orthorhombic Sc4C5 (Pbam, no. 55) by r2SCAN -> interband ε2 (3 eV) 7.6, interband ε2 (5 eV) 7.1
tetragonal Zr2Pd2GaSb (I-42d, no. 122) by r2SCAN -> mean Bader basin volume (Zr) 15.2 Å³, mean Bader basin volume (Pd) 22.8 Å³, mean Bader basin volume (Ga) 19.9 Å³, mean Bader basin volume (Sb) 26.9 Å³
rhombohedral Ba3Pt7Al2 (R-3m, no. 166) by r2SCAN -> mean Bader basin volume (Ba) 22.7 Å³, mean Bader basin volume (Pt) 23.6 Å³, mean Bader basin volume (Al) 5.6 Å³
orthorhombic NaYbGeO4 (Pnma, no. 62) by r2SCAN -> quadrupole coupling size (Ge) 27.5 MHz, highest NQR line (Ge) 4.24 MHz